Formula	Space group	Functional	Remark	V/N [Å3/atom]
SnGeSeTe	P4mm	r2SCAN meta-GGA	doubtful: the cell's symmetry or starting geometry may have kept it from a lower structure	28.2